Computed values

Formula, Symmetry, lab value, Method, Remark, ΔE_f [eV atom⁻¹]
Bi1 In3 O6, "R3, No. 146", -, SevenNet-0 (machine-learned potential), -, -1.49
Cs1 K1 O1, "F-43m, No. 216", -, LDA, -, -1.25
ordered CoPdGe0.5Si1.5, "Pm, No. 6", -, RPBE, -, -0.41
Al1 B1 Ga1 N3, "P3m1, No. 156", -, MACE-MPA-0 (machine-learned potential), -, -0.74
S4 Sn1 Zr1, "P3m1, No. 156", -, LDA, doubtful: it includes the strain energy of another functional's geometry, -1.10
Hf1 O4 V1, "Pmn21, No. 31", -, LDA, doubtful, -3.29
Sn2Si3GeSb8, Pm, -, PBEsol, -, 0.25
LiLaSb2O7, I-4m2, -, revPBE, doubtful: it includes the strain energy of another functional's geometry, -1.67
N2 Sn1 Zn1, "P3m1, No. 156", -, PBE, -, 0.16
Ni1 W2, "Fm-3m, No. 225", -, PET-OMat-S (machine-learned potential), -, 0.77
Ge1 Mo1 Si3 V1, "Amm2, No. 38", -, r2SCAN, -, -0.32
Ge1 Pd1 Pt1, "Pm, No. 6", -, rSCAN, doubtful: it includes the strain energy of another functional's geometry, -0.45
Cu1 S2 Zn1, "P-4m2, No. 115", -, PBEsol, -, -0.48
Al7 Cu1 Ru8, "I4/mmm, No. 139", -, r2SCAN, -, -0.58
Ag1 Cu4 Pd1 Sn2, "R3m, No. 160", -, PBE, doubtful: it includes the strain energy of another functional's geometry, -0.01
Ba1 Cu1 Mn1 O5 Y1, "P4mm, No. 99", -, PBEsol, -, -2.32
Ag1 Au2, "P63/mmc, No. 194", -, PBEsol, -, 0.04
Au1 In3, "P63/mmc, No. 194", -, SevenNet-l3i5 (machine-learned potential), doubtful: it includes the strain energy of another functional's geometry, -0.02
Nb1 S5 Ta1, "Amm2, No. 38", -, PET-OMat-S (machine-learned potential), -, -0.60
C2 Mo1 Si1, "P63mc, No. 186", -, AM05+SOC, doubtful: it includes the strain energy of another functional's geometry, 0.33
ZrCl3, P63/mcm, ZrCl3 (phase not stated): formation enthalpy -171 kcal/mol (298 K), rSCAN, doubtful: it includes the strain energy of another functional's geometry, -2.05
Al1 Ca1 Li1 Sb2, "Pmmm, No. 47", -, PBE, -, -0.11
CdSnO2, P4mm, -, vdW-DF-cx, doubtful: it relaxed to a cell whose proportions differ from the given one's by over 8%, -1.17
Al3 N4 Ti1, "P-43m, No. 215", -, PBEsol, -, -1.34